Within ωB97M-V/SMD//B3LYP-D4 with no outer waters and a literature proton hydration energy, the aqueous equilibrium C4H16N3³⁺ ⇌ C4H15N3²⁺ + H⁺ (ligand, in any protonation state: diethylenetriamine) (remark: this method missed its lab check; the method's mean absolute error on like measurements is 3.0 log units) is found to have a pKa value at 25 °C of -0.1 and a standard Gibbs free energy of reaction at 25 °C of -0.6 kJ mol⁻¹.
One CH4 molecule in amorphous SiO$_2$ (OH/Si = 1/6, modeled as Si$_{36}$O$_{75}$H$_6$) (saddle-point configuration at one amorphous cell's Si10O10 ring bottleneck, nearest atom 2.37 Å from the center in the gas-free matrix, minimum penetrant–matrix distance H–O 2.02 Å) was studied in r2SCAN+rVV10 (remark: the glass is a bond-switching model), where its 13th highest harmonic frequency from the guest-only partial Hessian equals 190 cm^-1 and its 14th highest harmonic frequency from the guest-only partial Hessian equals 180 cm^-1.
Within LAK, the oxygen monovacancy in a TiN(111)/Hf$_{0.5}$Zr$_{0.5}$O$_2$ (orthorhombic)/TiN(111) trilayer containing 5.6 surplus O atoms per nm² (in o-Hf$_{0.5}$Zr$_{0.5}$O$_2$, 6.3 Å from the electrode surface plane at interface 1, 2 Hf + 2 Zr site coordination, areal density 6.3×10¹³ cm⁻²) (remark: one site in one model) is found to have an electron transfer to the electrode from the defect (QTAIM/Bader), number of electrons of -0.78.
Within r2SCAN+rVV10, O-deficient, Ba-doped monoclinic ZrO$_2$ (P21/c), 3.12% of cation sites holding Ba and 1.56% of O sites empty for charge neutrality (epitaxially strained to the (001) plane of the polar phase at -1% biaxial strain, in its own lowest-energy orientation, single Zr$_{31}$BaO$_{63}$ SQS) (remark: not checked against measurements) is found to have a film energy relative to the polar orthorhombic phase (Pca2_1) film of -14.2 meV per formula unit.